clean Mo(110), reaction SiH3(NiPr2) → SiH3* + NiPr2* (SiH3(NiPr2) = (diisopropylamino)silane), 1.12 nm² cell by rev-vdW-DF2//r²SCAN+rVV10 (remark: not checked against measurements) => reaction energy (from the separated reactants to the adsorbed products) -2.90 eV
reaction cyclo[CH2CHCHCHCHCH]* → C6H6* + H* on Si-terminated tetragonal MoSi2(112) by optB88-vdW//rev-vdW-DF2 (remark: not checked against measurements) => reaction energy (each species adsorbed separately) -0.23 eV
amorphous SiO<sub>2</sub> with 4.1×10¹⁴ OH/cm², reaction [C4H9O3P]H* + HfI4 → [C4H9O3P]HfI3* + HI at a full inhibitor layer of butylphosphonic acid (bound by BuPO3H2 + OH* → PC4H10O3* + H2O; 3.4 per nm²), less one molecule per cell,, 1.45 nm² cell by rev-vdW-DF2//r²SCAN+rVV10 (remark: not checked against measurements; a chelated product may be lower; one patch of a glass that a learned potential made; the slab has a lower form) => reaction energy (from the separated reactants to the separated products) -0.86 eV
surface dissociation step Ti(NH<sub>3</sub>)Cl<sub>4</sub>* + * → Ti(NH<sub>3</sub>)Cl<sub>3</sub>* + Cl* on N/Ti-terminated TiN(100) by rev-vdW-DF2 (remark: this method puts whole depositions too far uphill) => reaction energy (each species adsorbed separately) 0.77 eV
Ru(acac)2 + O → Ru(CH<sub>3</sub>C(O)CHC(CH<sub>2</sub>)O)(acac) + OH (all species adsorbed on Ru(10-11)), acac: acetylacetonate by optB88-vdW//rev-vdW-DF2 (remark: this method puts whole depositions too far uphill) => reaction energy (each species adsorbed separately) -0.12 eV
amorphous Al<sub>2</sub>O<sub>3</sub> with 7.2×10¹⁴ OH/cm², reaction [C3H4F3S]* + MoCl5 → Cl* + [C3H4F3S]MoCl4 at a full inhibitor layer of CF3C2H4SH (bound by CF3C2H4SH + OH* → C3H4SF3* + H2O; 2.7 per nm²), less one molecule per cell,, 1.11 nm² cell by rev-vdW-DF2//r²SCAN+rVV10 (remark: not checked against measurements; one patch of a glass that a learned potential made; the slab has a lower form) => reaction energy (from the separated reactants to the separated products) -0.62 eV
surface reaction Al(CH3)3* + RhCl(PF3)2* ⟶ Al(CH3)3Cl* + Rh(PF3)2* on the Al/Rh-terminated RhAl(110) slab by optB88-vdW//rev-vdW-DF2 (remark: this method puts whole depositions too far uphill; a pose with a barely broken bond is lower) => reaction energy (each species adsorbed separately) -0.36 eV
the reaction Ti(N(CH3)2)2Cl2* + SiCl3* → Ti(N(CH3)2)2Cl* + SiCl4* on Si-terminated C54-TiSi2(111) by rev-vdW-DF2 (remark: this method puts whole depositions too far uphill) => reaction energy (each species adsorbed separately) 1.21 eV